formula	symmetry	theory	remark	formation energy [eV per atom]
Ga4As3P	P-43m	PET-MAD-S 1.6 (machine-learned potential)	-	-0.46
InGaO$_{3}$	R$\bar{3}$	GGA-PBE	doubtful: it includes the strain energy of another functional's geometry	-1.64